First-principles data

LDA gives rhombohedral Mg3Cd5Se2Te6 in No. 160 a hole mass (harmonic mean over directions) of 0.254 m_e.

r²SCAN predicts that orthorhombic KAg2Cl3 in No. 71 (remark: doubtful) has a hole mass (harmonic mean over directions) of 1.031 m_e.

GGA-PBEsol predicts that trigonal TiSi2C3 in No. 156 ((0001)-plane biaxial strain: -4.5%) has a hole mass (harmonic mean over directions) of 0.826 m_e, an energy relative to the unstrained cell of 70.33 meV/atom and a mean in-plane stress, positive in tension of -24.22 GPa.

r2SCAN+D4 predicts that orthorhombic Cs2Tl2Br3Cl3 in No. 42 (-0.8% strain applied along the [010] axis) has a hole mass (harmonic mean over directions) of 0.504 m_e.

r²SCAN gives rhombohedral MgZnSn2O6 in No. 146 (at p = 2 GPa) a hole mass (harmonic mean over directions) of 2.045 m_e.

r2SCAN+rVV10 gives cotunnite-type SnCl2 in Pnma a hole mass (harmonic mean over directions) of 1.304 m_e.

GGA-PBE predicts that MgO in Fm-3m (-3% uniaxial strain along [111]) has a hole mass (harmonic mean over directions) of 0.854 m_e, an energy relative to the unstrained cell of 8.979 meV/atom and a uniaxial stress, positive in tension of -9.708 GPa.

GGA-PBEsol gives monoclinic AlB3N3P in No. 8 (+3% (001) biaxial strain, out-of-plane dimension fixed) (remark: doubtful) a hole mass (harmonic mean over directions) of 0.415 m_e.

GGA-PBEsol predicts that rhombohedral GaScO3 in No. 146 (remark: doubtful) has a hole mass (harmonic mean over directions) of 2.239 m_e.

mBJ gives PbSc2HfO6 in P4/mmm (remark: doubtful) a hole mass (harmonic mean over directions) of 2.190 m_e.

r²SCAN predicts that monoclinic YScSi2O7 in No. 5 ((001)-plane biaxial strain: +1.2%) (remark: doubtful) has a hole mass (harmonic mean over directions) of 2.222 m_e.

r2SCAN+rVV10 predicts that hexagonal GeSb2Te4 in No. 166 has a hole mass (harmonic mean over directions) of 0.086 m_e.

GGA-PBEsol predicts that tetragonal CsRbBr2 in No. 123 (remark: doubtful) has a hole mass (harmonic mean over directions) of 1.357 m_e.

LDA gives Sc2GaAlO6 in P-6m2 a hole mass (harmonic mean over directions) of 1.103 m_e, a shear modulus (Hill average) of 99.34 GPa, a Young's modulus (Hill average) of 258.4 GPa, an elastic constant C11 of 338.4 GPa and an elastic constant C12 of 165.7 GPa.

GGA-PBEsol predicts that Y2InGaO6 in P-6m2 (-1% uniaxial strain along [11-20]) has a hole mass (harmonic mean over directions) of 1.177 m_e, an energy relative to the unstrained cell of 0.628 meV/atom and a uniaxial stress, positive in tension of -1.574 GPa.

GGA-PBEsol predicts that Ba2PbSn3O9 in P4/mmm (+3% uniaxial strain along [100], other dimensions held) (remark: doubtful) has a hole mass (harmonic mean over directions) of 1.091 m_e.

GGA-PBEsol gives orthorhombic HfTiSnSiO8 in No. 47 a hole mass (harmonic mean over directions) of 2.173 m_e.

r2SCAN+D3(BJ)-ATM predicts that orthorhombic Ba3ZrTi2O9 in No. 38 (+2% (001) biaxial strain, out-of-plane dimension fixed) (remark: doubtful) has a hole mass (harmonic mean over directions) of 1.505 m_e.

r2SCAN+rVV10 gives orthorhombic As3N5 in No. 44 ((100)-plane biaxial strain: +1.2%) a hole mass (harmonic mean over directions) of 1.373 m_e, an energy relative to the unstrained cell of 1.497 meV/atom and a mean in-plane stress, positive in tension of 2.166 GPa.

GGA-PBE predicts that trigonal ZnSiN2 in No. 156 has a hole mass (harmonic mean over directions) of 0.627 m_e, a shear modulus (Hill average) of 83.24 GPa, a Young's modulus (Hill average) of 211.8 GPa, an elastic constant C11 of 268.4 GPa and an elastic constant C12 of 96.58 GPa.

GGA-PBE gives 6H-SiC a hole mass (harmonic mean over directions) of 0.625 m_e. As measured, it has a hole mass of 1 m_e (6H, p-type, Hall measurements).

LDA gives cubic AlP a hole mass (harmonic mean over directions) of 0.334 m_e.

GGA-PBEsol gives rhombohedral InAl3P2As2 in No. 160 ((0001)-plane biaxial strain: -2.25%) a hole mass (harmonic mean over directions) of 0.281 m_e, an energy relative to the unstrained cell of 12.00 meV/atom and a mean in-plane stress, positive in tension of -3.814 GPa.

LDA predicts that tetragonal SrSnBr4 in No. 129 has a hole mass (harmonic mean over directions) of 1.006 m_e.

r²SCAN predicts that InGaAlAs3 in Cm has a hole mass (harmonic mean over directions) of 0.154 m_e, a shear modulus (Hill average) of 39.41 GPa, a Young's modulus (Hill average) of 99.10 GPa, a Poisson's ratio (Hill average) of 0.257 and a Vickers hardness (empirical estimate) of 5.951 GPa.

r²SCAN gives PbSi9 in I-4 (+5.4% shear strain between [110] and [001]) (remark: doubtful: the gap is so narrow that the bands may be inverted) a hole mass (harmonic mean over directions) of 0.219 m_e.

WC predicts that trigonal NaLiS2 in No. 156 has a hole mass (harmonic mean over directions) of 1.307 m_e.

rev-vdW-DF2 gives monoclinic RuO4 in No. 15 (at p = 4 GPa) (remark: doubtful) a hole mass (harmonic mean over directions) of 1.774 m_e.

r2SCAN+D4+SOC predicts that orthorhombic AgThCuS3 in No. 63 has a hole mass (harmonic mean over directions) of 0.956 m_e.

revPBE gives Ga3PAs2 in P3m1 a hole mass (harmonic mean over directions) of 0.080 m_e.

LDA gives tetragonal Ge2ZrHfO6 in No. 123 (remark: doubtful) a hole mass (harmonic mean over directions) of 1.581 m_e.

rSCAN gives monoclinic Y3Sc2AlN6 in No. 8 a hole mass (harmonic mean over directions) of 0.467 m_e.